tetragonal InLu5 in #123 by SevenNet-0 (machine-learned potential) → c44 6.61 GPa, Poisson's ratio (Hill) 0.439, longitudinal wave velocity of the polycrystalline aggregate 2.572 km s⁻¹, transverse wave speed c_T in a polycrystalline solid 0.848 km s⁻¹, Debye temperature from elastic wave velocities 94.34 K
tetragonal BiBaLi in #129 by DFT (PBEsol) → c44 15.64 GPa, Poisson's ratio (Hill) 0.237, longitudinal wave velocity of the polycrystalline aggregate 2.990 km s⁻¹, transverse wave speed c_T in a polycrystalline solid 1.756 km s⁻¹, Debye temperature from elastic wave velocities 183.6 K
rhombohedral Zn3Cd2SeTe4 in #160 by PET-OMAD-S+D3(BJ) (machine-learned potential) → c44 15.40 GPa, Poisson's ratio (Hill) 0.344, longitudinal wave velocity of the polycrystalline aggregate 3.576 km s⁻¹, transverse wave speed c_T in a polycrystalline solid 1.746 km s⁻¹, Debye temperature from elastic wave velocities 191.8 K
Ta2MoPd in P4/mmm by EAM (force field) → c44 93.82 GPa, Poisson's ratio (Hill) 0.363, longitudinal wave velocity of the polycrystalline aggregate 4.678 km s⁻¹, transverse wave speed c_T in a polycrystalline solid 2.167 km s⁻¹, Debye temperature from elastic wave velocities 281.9 K
LaNiGa5 in P4/mmm by MACE-MPA-0 (machine-learned potential) → c44 41.85 GPa, Poisson's ratio (Hill) 0.230, longitudinal wave velocity of the polycrystalline aggregate 4.457 km s⁻¹, transverse wave speed c_T in a polycrystalline solid 2.638 km s⁻¹, Debye temperature from elastic wave velocities 325.0 K
hexagonal Al3Pd2CuZr3 in #189 by SevenNet-0 (machine-learned potential) (remark: doubtful: it relaxed to a cell whose proportions differ from the given one's by over 8%) → c44 30.04 GPa, Poisson's ratio (Hill) 0.435, longitudinal wave velocity of the polycrystalline aggregate 4.769 km s⁻¹, transverse wave speed c_T in a polycrystalline solid 1.620 km s⁻¹, Debye temperature from elastic wave velocities 211.3 K
hexagonal SnAgNi2 in #194 by PET-OMat-S (machine-learned potential) → c44 26.71 GPa, Poisson's ratio (Hill) 0.377, longitudinal wave velocity of the polycrystalline aggregate 4.172 km s⁻¹, transverse wave speed c_T in a polycrystalline solid 1.854 km s⁻¹, Debye temperature from elastic wave velocities 249.4 K
tetragonal Cu3Ir in #139 by PET-MAD-S 1.6 (machine-learned potential) → c44 106.0 GPa, Poisson's ratio (Hill) 0.341, longitudinal wave velocity of the polycrystalline aggregate 4.657 km s⁻¹, transverse wave speed c_T in a polycrystalline solid 2.288 km s⁻¹, Debye temperature from elastic wave velocities 331.6 K
trigonal Zn3S2Te in #156 by Stillinger-Weber (force field) → c44 27.15 GPa, Poisson's ratio (Hill) 0.344, longitudinal wave velocity of the polycrystalline aggregate 5.745 km s⁻¹, transverse wave speed c_T in a polycrystalline solid 2.805 km s⁻¹, Debye temperature from elastic wave velocities 330.4 K
tetragonal AuRu2Y3 in #123 by PET-OMAD-S (machine-learned potential) → c44 36.13 GPa, Poisson's ratio (Hill) 0.337, longitudinal wave velocity of the polycrystalline aggregate 4.061 km s⁻¹, transverse wave speed c_T in a polycrystalline solid 2.012 km s⁻¹, Debye temperature from elastic wave velocities 247.5 K
tetragonal Zn2GeSiP4 in #121 by PET-OMat-S (machine-learned potential) → c44 71.33 GPa, Poisson's ratio (Hill) 0.217, longitudinal wave velocity of the polycrystalline aggregate 6.343 km s⁻¹, transverse wave speed c_T in a polycrystalline solid 3.812 km s⁻¹, Debye temperature from elastic wave velocities 463.4 K
tetragonal Al2LiAgSe4 in #82 by DFT (PBEsol) → c44 24.83 GPa, ω_max(Γ) of the simulation cell 362.5 1/cm, Poisson's ratio (Hill) 0.337, longitudinal wave velocity of the polycrystalline aggregate 4.112 km s⁻¹, transverse wave speed c_T in a polycrystalline solid 2.041 km s⁻¹, Debye temperature from elastic wave velocities 238.3 K